| formula | functional | remark | static dielectric constant |
|---|---|---|---|
| amorphous Zn63Hf30Sn7 oxide | r2SCAN meta-GGA | a learned potential made the glass | 16.1 |